tetragonal (P42/nmc) ZrO2 with Mg on 6.25% of the cation sites and Nb on 12.5% of the cation sites (stress-free, one quasi-random Zr26Nb4Mg2O64 cell) was studied in HSE06 on r2SCAN+rVV10 geometries (remark: not checked against measurements), where its computed E_gap (counting any defect levels) equals 4.48 eV.
monoclinic (P21/c) ZrO2 with Ga on 12.5% of the cation sites and compensating vacancies on 3.12% of the O sites (clamped to the polar phase's (111) plane at 0% biaxial strain, in its own lowest orientation, one quasi-random Zr28Ga4O62 cell) was studied in PBEsol (remark: not checked against measurements; the monoclinic phase is strongly distorted), where its computed E_gap (counting any defect levels) equals 3.65 eV.
strontium-doped wurtzite Zn₀.₆₇Mg₀.₃₃O (4.17% of cation sites) (cell and ions relaxed to zero stress, single Zn₃₀Mg₁₆Sr₂O₄₈ SQS cell) was studied in HSE06 on r2SCAN+rVV10 geometries (remark: this method missed its lab check), where its computed E_gap (counting any defect levels) equals 3.39 eV.
perovskite LaLuO3 ((110) film at -2% biaxial strain, space group Pnma) was studied in DD-PBE0 on r2SCAN+rVV10 geometries (remark: not checked against measurements; 4f levels left out), where its computed E_gap equals 6.93 eV.
Within HSE06 on r2SCAN+rVV10 geometries, an untwisted (0°) bilayer of MgCl₂ atop PtSe₂ with the bottom-to-top stacking sequence AbC BcA (anion positions in capital letters, lowest plane first, strained to remove the lattice mismatch) (remark: not checked against measurements) is found to have a computed E_gap of 1.90 eV.
perovskite-type SrHfO₃ in which 1 Sr are replaced by La and 1 Sr by K, per 8 formula units (lowest-energy configuration found, zero stress, space group Pm) was studied in DD-PBE0 on r2SCAN+rVV10 geometries (remark: not checked against measurements), where its computed E_gap equals 6.36 eV.
rutile-type TiO₂ with 4 Mg and 8 Sb substituted on the Ti sublattice per 12-formula-unit cell (lowest-energy arrangement identified, zero stress, space group P42/mnm) was studied in r2SCAN+rVV10 (remark: not checked against measurements), where its computed E_gap equals 2.11 eV.
HfO₂ with the monoclinic P21/c structure and 6.25% cationic substitution by Sn (polar-phase (001) in-plane lattice, ε∥ = 0%, this phase in its lowest-energy epitaxial orientation, single quasirandom Hf₃₀Sn₂O₆₄ supercell) was studied in PBEsol (remark: not checked against measurements), where its computed E_gap (counting any defect levels) equals 3.67 eV.